La₃PdGe₃ (Imm2) / optPBE-vdW / density of states within about 0.4 eV of the Fermi level: 0.771 states/eV per atom
Ta₃NbC₂N₂ (P-6m2), neutral Nb vacancy (VNb), 32-atom cell / r2SCAN+SOC / density of states within about 0.4 eV of the Fermi level: 0.397 states/eV per atom
Sc3RuCo2Ga3 (P31m) / SOGGA / density of states within about 0.4 eV of the Fermi level: 0.827 states/eV per atom / spin polarisation near the Fermi level: -4.16 % / largest spin moment on one atom: 0.285 μB
Nb₂Cr (I4/mmm), neutral H interstitial defect (Hᵢ), 27-atom cell / r²SCAN / density of states within about 0.4 eV of the Fermi level: 0.982 states/eV per atom
SrMgPdSi₂ (I-4m2), neutral Pd vacancy (VPd), 25-atom cell / TM / density of states within about 0.4 eV of the Fermi level: 0.336 states/eV per atom
BaMg₆Sn₂ (P4/mmm), neutral Ba vacancy (VBa), 36-atom cell / rev-vdW-DF2 (remark: doubtful) / density of states within about 0.4 eV of the Fermi level: 0.390 states/eV per atom
Ti2MnRh2CoAl2 (P-4m2) / LAK (remark: doubtful: the average over energy may be far from the value at the Fermi level itself, and can even change the other way) / density of states within about 0.4 eV of the Fermi level: 0.318 states/eV per atom
Sr₂InSn (P2₁/m) / SOGGA / density of states within about 0.4 eV of the Fermi level: 0.567 states/eV per atom
Ba₃InO (Pm-3m), N-on-O substitution (NO), 25% N / r²SCAN / density of states within about 0.4 eV of the Fermi level: 0.767 states/eV per atom
Si₆C₅Ge (Pm), neutral Si vacancy (VSi) (site 1 of 6), 24-atom cell / WC (remark: doubtful: the average over energy may be far from the value at the Fermi level itself, and can even change the other way) / density of states within about 0.4 eV of the Fermi level: 0.075 states/eV per atom
In3Se4 (R-3m), Ti substituting for In (3-fold site), 1 in 12 / BEEF-vdW / density of states within about 0.4 eV of the Fermi level: 0.287 states/eV per atom
ε-TiO, Lu-on-Ti substitution (LuTi) (3-fold site), 1 in 18 / r2SCAN+SOC / density of states within about 0.4 eV of the Fermi level: 0.136 states/eV per atom
Ni₂B (Fm-3m) / DFT-LDA / density of states within about 0.4 eV of the Fermi level: 0.399 states/eV per atom
Au, substitutional vanadium dopant, 1 in 27 / GGA-PBEsol / density of states within about 0.4 eV of the Fermi level: 0.416 states/eV per atom / spin polarisation near the Fermi level: 26.35 % / largest spin moment on one atom: 2.403 μB
La2ZnGa2 (C2/m), neutral Ga interstitial, 30-atom cell / r²SCAN / density of states within about 0.4 eV of the Fermi level: 0.569 states/eV per atom
TaCuGaAl (Pmmm) / HSE / density of states within about 0.4 eV of the Fermi level: 0.192 states/eV per atom
Ti2AlC MAX phase (P63/mmc), Cd substituting for Ti, 1 in 16 / GGA-PBEsol / density of states within about 0.4 eV of the Fermi level: 0.469 states/eV per atom
Nb₄W₅ (I4/mmm) / DFT-LDA / density of states within about 0.4 eV of the Fermi level: 0.626 states/eV per atom
BaHfP₂ (C2/m) / GGA-PBEsol / density of states within about 0.4 eV of the Fermi level: 0.222 states/eV per atom / shear modulus (Hill average): 45.70 GPa / Young's modulus (Hill average): 114.7 GPa / Poisson's ratio (Hill average): 0.255 / longitudinal speed of sound in a polycrystal: 4.564 km/s / transverse speed of sound in a polycrystal: 2.618 km/s
WRuCu2Al6 (Amm2) / GGA-PBEsol / density of states within about 0.4 eV of the Fermi level: 0.469 states/eV per atom
IrNi₃Pd₂ (Amm2) / MS-PBEl / density of states within about 0.4 eV of the Fermi level: 1.054 states/eV per atom / spin polarisation near the Fermi level: -29.52 % / largest spin moment on one atom: 1.075 μB
Ta₃WCu₄Al₄ (Cm), neutral Cu-on-Al antisite defect (CuAl) (next to 2 Al, 4 Cu and 6 Ta), 36-atom cell / r2SCAN+SOC (remark: doubtful: the average over energy may be far from the value at the Fermi level itself, and can even change the other way) / density of states within about 0.4 eV of the Fermi level: 0.488 states/eV per atom
YCu2O4 (I41/a), Lu substituting for Y, 1 in 4 / GGA-PBEsol / density of states within about 0.4 eV of the Fermi level: 0.393 states/eV per atom / spin polarisation near the Fermi level: 25.88 % / net spin moment of the cell: 3.452 μB / largest spin moment on one atom: 0.248 μB
Mg4AuSn (R-3m) / GGA-PBEsol / density of states within about 0.4 eV of the Fermi level: 0.376 states/eV per atom